First-principles data

We ran PBEsol on the band of the O-H stretch of hydrogen-bonded OH bonded to Si (the 2nd highest in wavenumber of 3 such; one mode per cell) at the reacting site before the step O-H* + O-SiMe2(NMe2)* → (O)2SiMe2* + HNMe2 (earlier: SiMe2(NMe2)2 binds at O-H and loses NMe2 as HNMe2) on amorphous SiO2 with 4.1 OH/nm² (1.5 nm² supercell) (remark: such values missed their lab check in r2SCAN+rVV10; one small patch, and a learned potential made the glass) and found that its wave number (harmonic) is 3180 cm^-1.
We ran ωB97M-V//ωB97X-D3(BJ) on the gas-phase dissociative electron attachment e⁻ + InMe3(C2H4) → InMe2(C2H4) + CH3⁻ (remark: not checked against measurements) and found that its 0 K thermochemical limit for the reaction is 2.68 eV.
We ran HSE06 on r²SCAN geometries on a Ga atom (bonded to 4 O and 1 H; to 4 O without the defect; 1.96 Å from the defect) at interstitial H (charge -1; as H on metal; nearest metals Ga at 1.6 Å, Ga at 2.0 Å, Ga at 2.7 Å, Ga at 2.8 Å and Ga at 3.2 Å) in amorphous Ga2O3 (remark: such values missed their lab check; a learned potential made the glass; usually not the lowest form at this charge; the sign means little, as η is near 1) and found that its ⁷¹Ga C_Q is -14.9 MHz.
When interstitial P in 3C-SiC (F-43m) (charge +5) is calculated with HSE06, the on-site IFC of P (softest axis) is 20.2 eV/Å², the on-site force constant of P along the intermediate principal axis is 34.7 eV/Å² and the largest eigenvalue of the on-site force-constant matrix of P is 37.1 eV/Å².
We ran r²SCAN with a full core hole on an O atom (neighbours In at 2.14 Å (which has 6 O), In at 2.19 Å (6 O), In at 2.19 Å (6 O), In at 2.35 Å (6 O)) in amorphous In-Ga oxide (In:Ga = 3:1) (defect-free, quenched sample 4, 1 eV broadening, energy scale calibrated to ZnO's measured peak) (remark: not checked against measurements; a learned potential made the glass) and found that its O K-edge absorption cross section at the 1st of 3 peaks is 1.08 Mb, its σ_peak (O K-edge, 2nd of 3 peaks) is 0.74 Mb and its absolute height of the 3rd of 3 oxygen K-edge absorption peaks is 0.91 Mb.
When Mg3In (R-3m) (r2SCAN structure) is calculated with PBEsol + Boltzmann transport with a constant mean free path (remark: not checked against measurements), the relative resistivity change in a transverse magnetic field (orbital effect, averaged over three axes, B times mean free path of 100 T nm) is 7.7 %, the relative resistivity change in a transverse magnetic field (orbital effect, averaged over three axes, B times mean free path of 1000 T nm) is 110 %, the longitudinal orbital magnetoresistance Δρ/ρ at Bℓ = 100 T nm, averaged over three axes is 4.4 % and the longitudinal orbital magnetoresistance Δρ/ρ at Bℓ = 1000 T nm, averaged over three axes is 49 %.
We ran scalar-relativistic CCSD(T) on an isolated neutral N–Nb atom pair (lowest electronic state found, relative to the separated-atom limit) (remark: not checked against measurements; less sure, as one determinant describes the pair poorly) and found that its interaction energy at a separation of 0.8 Å is 113.2 eV.
When O in an interstitial site of the (112) symmetric tilt grain boundary about [1-10] in θ-CuAl2 (preferred interstitial site, areal solute density 1/0.83 nm⁻²) is calculated with r²SCAN (remark: not checked against measurements), the segregation energy referenced to an interstitial site in bulk CuAl2 (negative values favor segregation) is -0.20 eV.
When the hop of a host Si atom into an adjacent Si vacancy in CoSi2 (Fm-3m) (jump vector (0, 0, 0.5) in fractional coordinates, jump length 2.66 Å) is calculated with LAK + a wind-force scattering model (remark: the same calculation in r2SCAN missed its lab check; may depend on the cell's size; its sign is often wrong in transition metals), the electron-wind coefficient K = Z*_wind ρ for current along the jump (negative for a push along the electron flow) is 333 uOhm cm.
We ran r²SCAN with spin–orbit coupling + Boltzmann transport with a constant relaxation time on YNi2B2C (I4/mmm) (r²SCAN geometry) (remark: the same calculation in r2SCAN missed its lab check on Hall coefficients for a constant mean free path) and found that its ordinary Hall coefficient for B ∥ a and ω_cτ ≪ 1 at 295 K (R_H < 0 for electrons) is -1.44 ×10⁻¹⁰ m³/C, its low-field ordinary Hall coefficient R_H at 295 K for B ∥ c is -1.62 ×10⁻¹⁰ m³/C and its orientation-averaged normal Hall coefficient at 295 K (low field, negative for n-type conduction) is -1.50 ×10⁻¹⁰ m³/C.
We ran LDA on rock salt Al0.67Sc0.33N with compensating vacancies on 4.17% of the cation sites and compensating vacancies on 4.17% of the N sites (cell and ions relaxed to zero stress, single Al30Sc16N46 SQS cell) and found that its unit-cell dimension a is 4.186 angstrom.
When the reaction Ir(MeCp)(chd)* → Ir(cyclo[C(CH2)CHCHCHCH])(chd)* + H* on Ir(111) precovered with 3.7 NH per nm² (1.61 nm² cell, chd: 1,3-cyclohexadiene) is calculated with rev-vdW-DF2 (remark: this method missed its lab check on clean surfaces' barriers; the search may have missed a lower arrangement of the layer; it binds differently on the clean surface), the transition-state destabilization relative to the clean surface, both energies referenced to the gas (positive = less stable) is 0.74 eV.
When the etch step (*Ge)2(*SiF)GeF → the surface without it + GeF2(g) (GeF2 leaving, with its neighbour's F) on Si0.5Ge0.5(100)-2×1 capped with one F per dimer atom (surface unit cell of 1.22 nm²) is calculated with r²SCAN+rVV10 (remark: for the first to leave a perfect terrace; one random arrangement of the alloy), the zero-point energy correction to the reaction energy, products separated is -0.12 eV.
We ran HSE06 (partly with r²SCAN force constants) + T-matrix and Boltzmann transport on tantalum at the aluminum position (Ta(Al)) in wurtzite AlN (P6_3mc) (charge state +2, free-carrier scattering neglected, defect concentration 1 × 10²⁰ cm⁻³, directionally averaged) (remark: the same calculation in r2SCAN missed its lab check on dopants that give free carriers; the defect's scattering is probably a little low) and found that its κ_lat(200 K) is 129 W/m·K, its κ_lat(400 K) is 85.8 W/m·K and its κ_lat(600 K) is 64.9 W/m·K.
When cleavage of the VH2–H bond in gas-phase VH3 is calculated with B2GP-PLYP-D3(BJ)//ωB97X-D3(BJ) (remark: not checked against measurements), the bond strength (BDE, 0 K) is 2.13 eV.
When a Cl atom (in BCl2; bonded to B; one of 2 alike) of the adsorbed product of the step N-H* + BCl3 → N-BCl2* + HCl on β-Si3N4(0001) surface with 6.0 NH2 and 6.0 NH groups per nm² (at a coverage of 0.67/nm²) is calculated with r²SCAN ΔSCF on r²SCAN+rVV10 geometries (remark: its lab check passed, but had no case like this; the product may have lower forms), the BE(Cl 2p3/2) relative to E_vac of the surface prior to adsorption (single-line experimental calibration) is 204.18 eV.
We ran LAK on r²SCAN geometries on an O atom (bonded to 2 Ga and 1 Zn; 3.49 Å from the defect) at an O vacancy holding two H (charge +2; as one H on metal and a hydroxyl; the missing O was bonded to 2 In and 1 Ga; nearest metals Ga at 1.9 Å, In at 2.0 Å, In at 2.3 Å, Ga at 3.3 Å and Zn at 3.6 Å) in amorphous InGaZnO4 generated with a cooling rate of 3 K/ps (remark: such values missed their lab check; a learned potential made the glass) and found that its C_Q(¹⁷O) is 5.17 MHz.
We ran rev-vdW-DF2 on Ta(NMe2)5 adsorbed on Mo(110), with half a layer of O in threefold hollows (2×1) (coverage 0.89 per nm², reacted: split into TaC8H24N4 (on Mo and O) and C2H6N (on Mo), 1 Ta-N bond opened) (remark: not checked against measurements; other products may be lower) and found that its adsorption energy of the reacted state relative to the gas-phase molecule (negative if exothermic) is -1.86 eV.
We ran RPBE//r²SCAN+rVV10 on the reaction O-H* + SiMe3(NMe2) → O-SiMe3* + HNMe2 (first ligand exchange) on hydroxylated (111) surface of MgO with 13.1 bridging OH nm⁻² (surface cell area 0.91 nm²) (remark: not checked against measurements) and found that its reactant adsorption energy (negative if bound) is 0.43 eV.
When the N dopant at the O site of amorphous Ga-Zn-O with cation ratio Ga:Zn = 1:1 (on O site, pre-defect bond distances to Ga/Zn/Zn = 1.79/1.90/1.95 Å, E_C − E_F = 0, w.r.t. ½N2 and ½O2) is calculated with HISS (remark: a learned potential made the glass; not checked against measurements, and a related check on crystals missed; a single hole may be bound too weakly; one site in one model), the energy required to form the defect in charge state 0 is 4.61 eV.
We ran LDA on polar orthorhombic (Pca21) HfO2 with Nb on 3.12% of the cation sites and N on 1.56% of the anion sites (stress-free, one quasi-random Hf31NbO63N cell, uniform polarization reversal through the tetragonal structure) (remark: not checked against measurements) and found that its activation barrier for ferroelectric switching is 75.7 meV per formula unit, its energy of the switched state referenced to the as-built state, dopants staying on the same sites is -1.5 meV per formula unit and its switched charge density along c divided by two (P_s) is 56.8 μC/cm2.
When N incorporated interstitially at a (011) twin boundary (TB) in MnP-type NiSi (3.01 solute atoms/nm²) is calculated with r²SCAN + Landauer transport (remark: this method missed its lab check on pure metals' clean boundaries; the solute changed the boundary's structure; may not be converged), the solute-induced increase in specific grain boundary resistance is 0.13 fΩ m², the ASR (area-specific resistance) is 1.97 fΩ m², the mean electron reflectance is 52.6 % and the Landauer conductance divided by cross-sectional area is 0.2674 ×10¹⁵ S/m².
When the reaction Ru(tmm)(CO)3 → Ru(tmm)(CO)2* + CO* (Ru(tmm)(CO)3 = tricarbonyl(trimethylenemethane)ruthenium) at a full inhibitor layer of butanethiol (bound by BuSH → C4H9S* + ½ H2; 5.4 per nm²) on pristine Pt(111) (in-plane cell area 1.67 nm², pressure of the gas 10 Pa) is calculated with transition-state theory on r²SCAN+rVV10 (remark: not checked against measurements; from a constrained structure, not a true saddle; with estimated vibrations), the Arrhenius E_a of the reaction from the adsorbed state at 250 °C is 3.70 eV, the log10(A / s⁻¹) for the reaction from the adsorbed state at 250 °C is 11.8, the log10(k/s⁻¹) from the adsorbed state at 250 °C is -23.8 and the decadic logarithm of the reaction probability per incident molecule at 250 °C is -38.3.
We ran LAK on r²SCAN geometries on an O atom (bonded to 1 Ga and 2 Zn; 1.92 Å from the defect) at interstitial H (charge -1; as a hydroxyl; nearest metals Zn at 2.4 Å, Zn at 2.5 Å, Ga at 2.8 Å, Ga at 2.9 Å and Zn at 2.9 Å) in amorphous mixed oxide of indium, gallium and zinc in the atomic proportions 1:3:6 (remark: such values missed their lab check; a learned potential made the glass; it may ionize in a larger cell; metals trap two of the electrons, and in HSE06 such forms are almost never as stable as charge +1) and found that its C_Q(¹⁷O) is 3.61 MHz.